- CrB4 [Immm], +0.8% biaxial strain in the (001) plane: r²SCAN density of states within about 0.2 eV of the Fermi level 0.112 states/eV per atom, energy relative to the unstrained cell 1.926 meV/atom, mean in-plane stress, positive in tension 5.074 GPa
- Cs4Au2SbAs [Amm2]: r²SCAN volume 39.7 Å³ per atom
- CuTl3P2Te2 [P-4m2]: PET-MAD-S 1.6 (machine-learned potential) shear modulus (Hill average) 19.68 GPa, Young's modulus (Hill average) 52.13 GPa, elastic constant C11 80.51 GPa, elastic constant C12 25.79 GPa, elastic constant C13 42.21 GPa, elastic constant C33 64.79 GPa
- TiNbPd4 [Pmmm]: r²SCAN electron-phonon coupling constant λ 0.483, electrons' mean free path at 300 K 5.930 nm
- TiRuCN [Pmm2]: TM energy of formation -0.23 eV per atom
- BaMgAg2V2O8 [P-3], +0.75% uniaxial strain along [1-100]: PBEsol volume 13.3 Å³ per atom
- Ag4Zn [Immm]: BEEF-vdW volume 17.9 Å³ per atom
- SnNb2GaSb2 [P-4m2]: HSE06 calculated band gap 0.00 eV